According to PBEsol, a (100)-oriented surface of monoclinic RbGeCl3 (rubidium germanium chloride) (space group P21/m) (21.9 Å thick layer) has an ionisation energy of 5.79 eV. At the HSE06@PBE level, a (11-20)-oriented surface of trigonal ordered In0.5Ga0.5P (space group P3m1) (4.0 Å thick layer) shows an ionisation energy of 6.14 eV. According to PBEsol+D3, the (110) surface of zinc-blende HgSe (space group F-43m) (4.3 Å film) has an ionisation energy of 5.30 eV. In the lab, HgSe (F-43m) shows an ionisation energy of 5.8 eV (photoelectric threshold). At the MS2 level, a (010)-oriented surface of orthorhombic ordered Ge0.5Si0.5O2 (space group P21212) (7.0 Å thick layer) shows an ionisation energy of 7.44 eV. According to r2SCAN, a (001)-oriented surface of tetragonal scheelite bismuth orthovanadate (11.6 Å thick layer) has an ionisation energy of 7.51 eV. At the PBE level, a (11-20)-oriented surface of rhombohedral Li2HCl (space group R-3m) (5.0 Å thick layer) shows an ionisation energy of 5.20 eV. According to revPBE, a (010)-oriented surface of monoclinic YSc2AlN4 (space group Cm) (7.9 Å thick layer) has an ionisation energy of 2.78 eV. According to PBE0@PBE, the (11-20) surface of CdHgS2 (space group R3m) (8.4 Å film) has an ionisation energy of 6.81 eV.